Crystal; Symmetry; Case; Theory; Remark; Surface energy [J/m2]; expt.
HfZrAu6; Pmm2; (001) surface; r²SCAN; -; 1.38; -
(110) F3NO surface; Pnma, #62; -; r2SCAN+rVV10; -; 0.06; -
(110) Al6Si2Zn surface; C2/m, #12; -; r2SCAN+rVV10; -; 0.98; -
(10-10) AlC2V3 surface; P63/mmc, #194; -; r²SCAN; -; 2.20; -
(310) B6Mg4O12S surface; I-43m, #217; -; r²SCAN; may be polar; 1.40; -
MgIn2S4; Fd-3m; (211) surface; r²SCAN; -; 0.61; -
(012) S8SrTiTl5V surface; P21212, #18; -; r2SCAN+rVV10; -; 0.32; -
(001) GeMgNiZn2 surface; P4/nmm, #129; nonmagnetic calculation; GGA-PBEsol; -; 0.64; -
LiRhCuSb; P4/nmm; (101) surface; GGA-PBEsol; perhaps lowered by a distortion; 0.88; -
Ba2BiF2; I4/mmm; (101) surface; r2SCAN+rVV10; -; 0.49; -
(001) BiGeO4 surface; P2/c, #13; -; r2SCAN+rVV10; -; 1.06; -
(100) pyrite CuTe2 surface; -; -; LDA; -; 0.36; -
(100) CrTe2Zn surface; I-42d, #122; -; r²SCAN; -; 0.36; -
(131) Hf3S6Sc surface; C2/m, #12; -; r2SCAN+rVV10; -; 0.77; -
CrB; Cmcm; (111) surface, no spin; GGA-PBEsol; -; 3.15; -
(001) Be2CaZn9 surface; I41/amd, #141; -; r²SCAN; -; 1.28; -
ZnCoS2; P-4m2; (100) surface; r²SCAN; -; 0.74; -
(110) CSc3Zn surface; Pm-3m, #221; -; r²SCAN; -; 1.46; -
(120) B2Cu2Pt4S10Si surface; P2221, #17; -; r²SCAN; -; 0.86; -
(001) HfNb3Ti2 surface; C2/m, #12; -; GGA-PBEsol; -; 1.63; -
(101) BTa3W2 surface; Cmcm, #63; -; r²SCAN; -; 3.12; -
Ga; Pnnm; (130) surface; r²SCAN; -; 0.52; Ga (Cmce): mean surface energy = 0.77 J/m² (293 K)
(112) Co3Mn surface; P4/mmm, #123; -; r²SCAN; -; 2.62; -
(11-23) N16W4Y7Zr surface; R-3m, #166; -; r²SCAN; -; 1.34; -
Y2Sc2Te3Se2S2; P2/m; (100) surface; r²SCAN; -; 0.37; -
(001) PtSeSn surface; Pbca, #61; -; r2SCAN+rVV10; -; 0.69; -
rock-salt ZrN; Fm-3m; (100) surface; r²SCAN; -; 1.59; -
(001) Ir2O6SnSr surface; C2/m, #12; -; r²SCAN; -; 0.84; -
(116) Au6MgY2 surface; I4/mmm, #139; -; r²SCAN; -; 1.07; -
(10-11) Ba2Ir2O9Sr surface; P63/mmc, #194; -; r²SCAN; -; 0.62; -
Ca3Sc4O8; R-3m; (11-23) surface; r²SCAN; -; 1.09; -
(112) NiO3Pt surface; P21/c, #14; -; r²SCAN; -; 1.67; -